Simulation summary

| Crystal | Case | Theory | Remark | Result |
|---|---|---|---|---|
| Si(100)-(2×1), with one H on each dimer atom | Si atom (in H2ISi; bonded to 2 H and I, and to Si of the surface) of the adsorbed product of the step Si-H* + SiH2I2 → Si-SiH2I* + HI, coverage 0.85 per nm² | r²SCAN+rVV10 | the product may have lower forms | interatomic distance between bonded Si and H atoms 1.48 Å; interatomic distance between bonded Si and I atoms 2.46 Å; Si–Si bond length to the surface 2.34 Å; vertical position with respect to the top non-H surface atom prior to adsorption 2.3 Å |
| the gas-phase reaction Ti(C5Me5)(OtBu)3 → Ti(C5Me5)(OtBu)2 + OtBu | - | ωB97M(2)//PBE0-D3(BJ) | not checked against measurements | bond dissociation enthalpy at 298 K 373.9 kJ mol⁻¹ |
| isolated neutral Ni–Xe atom pair | lowest electronic state found, unrestricted calculation | scalar-relativistic r²SCAN | - | number of excess majority-spin electrons at a distance of 0.3 Å 2; number of excess majority-spin electrons at a distance of 0.35 Å 2; number of excess majority-spin electrons at a distance of 0.45 Å 2; number of excess majority-spin electrons at a distance of 0.5 Å 2; number of excess majority-spin electrons at a distance of 0.6 Å 2; number of excess majority-spin electrons at a distance of 0.8 Å 0.00 |
| saddle point for the gas-phase MoBr₄ + HI → MoBr₃I + HBr protonolysis reaction | on the triplet surface | ωB97X-D3(BJ) | - | d(H–Br) of the forming bond 1.48 Å; Mayer bond order (MBO) of the H–Br bond being formed 0.79 |
| amorphous In-Ga-Zn oxide (In:Ga:Zn = 10:1:1) | O atom (bonded to 3 In and 1 Zn; 3.07 Å from the defect) at interstitial H (charge -1; as a hydroxyl; nearest metals In at 2.6 Å, Ga at 2.7 Å, In at 2.7 Å, In at 3.1 Å and Zn at 3.2 Å) | LAK on r²SCAN geometries | such values missed their lab check; a learned potential made the glass; metals trap two of the electrons, and in HSE06 such forms are almost never as stable as charge +1; includes a lasting rearrangement of the glass | electric quadrupole coupling constant C_Q of the O-17 nucleus -1.47 MHz |
| AlN(0001) with Al on-top site coverages θ(NH₂) = 0.75 and θ(NH₃) = 0.25 | band of the N-H stretch of hydrogen-bonded NH3 bonded to Al (the higher in wavenumber of 2 such; 3 modes per cell), in-plane cell area of 1.0 nm² | r²SCAN+rVV10 | the slab has an unscreened polarization field | average bond length for the stretching mode 1.029 Å; Cartesian force constant of the bonded pair projected onto the bond axis 34.7 eV/Å²; hydrogen-bonded H···N separation 1.99 Å |
| amorphous phase of InGaZnO₄ (270 K/ps quench) | O atom (bonded to 2 In and 2 Ga; 3.42 Å from the defect) at interstitial H (charge -1; as H on metal; nearest metals Zn at 1.6 Å, In at 1.8 Å, Zn at 3.0 Å, Ga at 3.2 Å and In at 3.3 Å) | HSE06 on r²SCAN geometries | such values missed their lab check; a learned potential made the glass; usually not the lowest form at this charge; includes a lasting rearrangement of the glass | electric quadrupole coupling constant C_Q of the O-17 nucleus -3.10 MHz |
| gas-phase reaction InCl3(PH3) → InCl3 + PH3 | - | PBE0-D3(BJ) | - | length of the In-P bond to the dissociating ligand before dissociation 2.703 Å; total bond order to the leaving ligand (Wiberg-Mayer analysis) 0.49; compliance-based force constant of the bond that breaks 57 N/m; sum of Bader atomic charges over the leaving ligand in the reactant 0.20 e; electronic dissociation energy to unrelaxed fragments 99 kJ mol⁻¹ |
| bare (100) face of TiN | bis(tert-butylimido)bis(dimethylamido)molybdenum adsorbed on a full inhibitor layer of acetic acid (bound by AcOH → C2H3O2* + ½ H2; 5.6 per nm²), less one molecule per cell,, A = 1.78 nm² per cell | transition-state theory on optB88-vdW//r²SCAN+rVV10 | not checked against measurements; with estimated vibrations | Arrhenius E_a for molecular desorption at 250 °C 1.28 eV; lg(k_des/s⁻¹), molecular desorption, T = 150 °C 4.4; lg(k_des/s⁻¹), molecular desorption, T = 250 °C 7.4; lg(k_des/s⁻¹), molecular desorption, T = 350 °C 9.4 |
| La-substituted wurtzite Al₀.₇₅Sc₀.₂₅N (8.33% cation-site substitution) | (0001) film, -3% biaxial strain, one Al₃₂Sc₁₂La₄N₄₈ SQS | r²SCAN+rVV10 | this method missed its lab check | in-plane optical dielectric constant (perpendicular to c) 5.29; electronic contribution-only relative permittivity ε_∞,33, 3 ∥ c 5.43 |
| α-cristobalite SiO₂(101) slab bearing 4.9 single silanols (≡Si-OH) per square nanometer of surface | band of the bend of OH bonded to Si (mixed with the Si-O stretch of OH bonded to Si; motion of the slab's own bonds; 2 modes per cell) at the reacting site after the step O-Hf(C5H5)(NMe2)2* → O-HfH(C5H5)(NMe2)* + MeN=CH2 (earlier: HfCp(NMe2)3 binds at O-H and loses NMe2 as HNMe2), in-plane cell area of 1.6 nm² | DFT-PBEsol | not checked against measurements; the product may have lower forms; rough, from few k-points | integrated IR absorption intensity per cell, summed over both in-plane polarisations 83 km/mol |
| bare Pt(111) surface | reaction Ru(tmm)(CO)3 → Ru(tmm)(CO)2* + CO* (Ru(tmm)(CO)3 = tricarbonyl(trimethylenemethane)ruthenium) at a full inhibitor layer of (dimethylamino)trimethylsilane (bound by SiMe3(NMe2) → SiC5H14N* + ½ H2; 1.8 per nm²), A = 1.67 nm² per cell | r²SCAN+rVV10 | not checked against measurements; the inhibitors move aside, over an unknown barrier | ΔE_r for forming the adsorbed products from the non-interacting reactants -2.09 eV |
| gas-phase reaction MoO2Cl2(OH2) → MoO2Cl2 + H2O | - | a collision-limit estimate on CCSD(T)//PBE0-D3(BJ) | not checked against measurements; at the collision or kT/h limit | log10 of an upper bound on the high-pressure rate constant in s⁻¹ at 200 °C 13.0 |
| BCl₃ adsorbate on a bare m-HfO₂(-111) slab | adsorbed as the whole molecule, 0.76 per square nanometre | ωB97M-V//r²SCAN+rVV10 | not checked against measurements | adsorption energy, negative when adsorption is favourable -3.07 eV |
| hcp-Ti(0001)/fcc-Al(111) heterointerface | layers bottom-up, max. strain 2%, close-packed directions parallel | DFT-PBEsol | the same calculation in r2SCAN missed its lab check; an idealized interface | work of adhesion between bottom Ti and top Al 3.82 J/m² |
| bare Cu(111) surface | reaction RuCp2 → C10H9Ru* + H* (by C-H scission; RuCp2 = bis(cyclopentadienyl)ruthenium) at a full inhibitor layer of 3-hexyne (bound by hexyne → C6H9* + ½ H2; 2.7 per nm²), less one molecule per cell,, 1.48 nm² supercell, gas pressure 10 Pa | transition-state theory on rev-vdW-DF2//r²SCAN+rVV10 | not checked against measurements; an unconfirmed saddle; assumes that the H is carried off; the inhibitors move aside, over an unknown barrier; with estimated vibrations | base-10 logarithm of the per-site net rate in s⁻¹ at 150 °C, assuming no competing reactions -7.2; base-10 logarithm of the per-site net rate in s⁻¹ at 250 °C, assuming no competing reactions -5.8; base-10 logarithm of the per-site net rate in s⁻¹ at 350 °C, assuming no competing reactions -4.8 |
| monoclinic ZrO₂ | Ti dopant on a Zr site, charge +2, spin 1, about C1 symmetry, nucleus: Zr with 7 O at 2.02 to 2.33 Å, 2.33 Å from the atom with the most spin | DD-PBE0 on HSE06 geometries | not checked against measurements; a lower, rearranged state exists | quadrupolar coupling constant of ⁹¹Zr 29.9 MHz |
| gaseous Ru(CO)3(CNMe)⁺ | doublet, cation of: tricarbonyl(methyl isocyanide)ruthenium | ωB97X-D3(BJ) | - | maximum net Hirshfeld spin population (α − β) on one metal-bound CO 0.01; Hirshfeld spin population on the methyl isocyanide ligand 0.01 |
| organosilicate glass (SiCOH) with one methyl group to each Si (modelled as Si22C22O33H66) | reaction Si-CH3 + H2O → Si-OH + CH4 of one molecule with one Si-CH3 bond, at one 1.84 Å bond picked as typical, with the attacked Si bonded to 3 O and 1 C, and the leaving C to 3 H and 1 Si at angles of 109°, 111° and 113° to the bond | r²SCAN+rVV10 | this method missed its lab check on reaction energies; the glass is a bond-switching model | change in Gibbs free energy for reaction plus byproduct release to the gas at 1 bar per gaseous species and 25 °C -1.16 eV; change in Gibbs free energy for reaction plus byproduct release to the gas at 1 bar per gaseous species and 400 °C -1.11 eV; change in Gibbs free energy for reaction plus byproduct release to the gas at 1 bar per gaseous species and 900 °C -1.05 eV |
| 4H-SiC | carbon divacancy, at the h site of C and the k site of C, spin moment 0 μB in charge state +2 and 1 μB in charge state +1 | DD-r²SCAN | such values missed their lab check | reorganisation energy λ for q = +2, starting at the q = +1 equilibrium geometry 0.54 eV; electron–phonon coupling strength (Huang–Rhys factor) in charge state +2, from the geometry of charge state +1 12; energy of the effective phonon mode at charge +2, 1D configuration coordinate for the +2/+1 transition 41 meV; reorganisation energy λ for q = +1, starting at the q = +2 equilibrium geometry 0.57 eV; electron–phonon coupling strength (Huang–Rhys factor) in charge state +1, from the geometry of charge state +2 12; energy of the effective phonon mode at charge +1, 1D configuration coordinate for the +2/+1 transition 44 meV |
| the gas-phase ion-pair formation e⁻ + IrCp(SMe2) → Ir(SMe2)⁺ + Cp⁻ + e⁻ | - | r²SCAN-D4//ωB97X-D3(BJ) | not checked against measurements; a ground state's spin is unsure | 0 K thermochemical limit for the reaction 8.67 eV |
| aqueous reaction of water with the In₂O₃ model cluster In(OH)F(H₂O)-OIn(OH)₂(H₂O) that breaks the In–O bond | hydrolytic cleavage in neat water with 3 additional explicit waters | ωB97M-V/SMD//B3LYP-D4 | this method missed its lab check; includes the metal's uptake of water; the metal may hold too few waters; forms with a further bridge, which can be much lower, were left out | reactant complex (RC) electronic energy relative to infinitely separated reactants -112.6 kJ mol⁻¹; transition-state electronic energy for In–O bond cleavage relative to separated reactants -69.9 kJ mol⁻¹; relative electronic energy of the product complex (separated reactants set to zero) -81.4 kJ mol⁻¹ |
| gas-phase dissociation Rh(Me-amd)(CO) → Rh(CO) + Me-amd | Me-amd: N,N'-dimethylacetamidinato | PBE0-D3(BJ)//ωB97X-D3(BJ) | not checked against measurements | D_0 3.10 eV |
| oxygen vacancy complexed with 2 H in the vicinity of the interface of amorphous Al₂O₃ with bixbyite-type In₂O₃(001) | depth in a-Al₂O₃ = 1.2 Å, relative to interface 1 | DFT-r2SCAN | one site in one model; a lower structure may be missing; not checked against measurements | binding energy of 2 H relative to free atoms (positive = bound), in charge state +2 before and after 4.78 eV |